Within DFT (r2SCAN), Ga2PSb (P-4m2) is found to have a lowest optical phonon at the zone centre (negative if imaginary) of 77.37 cm⁻¹, a mean lattice thermal conductivity at 300 K of 27.95 W/(m K), a lattice thermal conductivity across the c axis at 300 K of 29.57 W/(m K), a lattice thermal conductivity along the c axis at 300 K of 24.70 W/(m K) and a mean lattice thermal conductivity at 300 K with a single isotope of each element of 28.86 W/(m K).
Within hybrid DFT (HSE06), Mg1 Pd2 Sn1 (Fm-3m) is found to have a lowest optical phonon at the zone centre (negative if imaginary) of 96.30 cm⁻¹.
Within HISS, Fe2 P1 Si1 Y1 (I4mm) is found to have a lowest optical phonon at the zone centre (negative if imaginary) of 186.6 cm⁻¹.
Within DFT (r2SCAN), Al3 Ru4 W1 (I4/mmm) (-0.75% strain applied along the [100] axis) is found to have a lowest optical phonon at the zone centre (negative if imaginary) of 140.8 cm⁻¹.
Within DFT (PBEsol), Ir1 Rh1 Si1 Zn1 (F-43m) is found to have a lowest optical phonon at the zone centre (negative if imaginary) of 162.5 cm⁻¹, an electron-phonon coupling constant λ of 0.414 and an electrons' mean free path at 300 K of 14.79 nm.
Al2 Ga2 In3 N7 (I-4m2) was studied in PET-OMAD-S (machine-learned potential), where its lowest optical phonon at the zone centre (negative if imaginary) equals 68.92 cm⁻¹.
Br4 F4 Pb3 Sn1 (Cm) (-1.6% strain applied along the [010] axis) was studied in rVV10, where its lowest optical phonon at the zone centre (negative if imaginary) equals 27.82 cm⁻¹.
Ir1 O4 Pd1 (Cmmm) (+2.25% equibiaxial strain in (001), other strain components zero) was studied in DFT (r2SCAN), where its lowest optical phonon at the zone centre (negative if imaginary) equals 46.32 cm⁻¹.
Al1 Ga3 N2 P2 (Cm) was studied in DFT (r2SCAN), where its lowest optical phonon at the zone centre (negative if imaginary) equals 87.92 cm⁻¹.
Within SOGGA11, InBiO4 (P2/c) is found to have a lowest optical phonon at the zone centre (negative if imaginary) of 102.0 cm⁻¹.
In2GaAlP4 (Cm) (-3.6% biaxial strain in the (100) plane) was studied in DFT (PBEsol), where its lowest optical phonon at the zone centre (negative if imaginary) equals 51.29 cm⁻¹.
Co2 Ni1 W1 (I4/mmm) was studied in EAM (force field) (remark: doubtful: it relaxed to a cell whose proportions differ from the given one's by over 8%), where its lowest optical phonon at the zone centre (negative if imaginary) equals 126.6 cm⁻¹.